Simulation summary

At the hybrid DFT (HSE06) level, a substitutional selenium dopant next to a substitutional zinc dopant in diamond cubic Si [Fd-3m, cubic] (charge +1, spin 1/2, about Cs symmetry, nucleus: Si with 4 Si at 2.36 to 2.37 Å, 3.82 Å from the atom with the most spin, mean of 2 alike) (remark: probably depends on the cell's size; the isotropic part lacks core polarization) shows an A_iso(²⁹Si) of -8.18 MHz and an anisotropic HF interaction constant b for ²⁹Si (defined by A∥ = a + 2b) of -4.48 MHz. According to PBEsol on HSE06 geometries, carbon-site sulfur next to silicon-site vanadium in 4H-SiC (4H polytype, charge +2, spin 1/2, on the quasi-cubic site of C and the quasi-cubic site of Si, about Cs symmetry, nucleus: Si with 4 C at 1.86 to 1.90 Å, 3.23 Å from the atom with the most spin, mean of 2 alike) (remark: the isotropic part lacks core polarization) has an A_iso(²⁹Si) of -7.05 MHz and an anisotropic HF interaction constant b for ²⁹Si (defined by A∥ = a + 2b) of -0.72 MHz.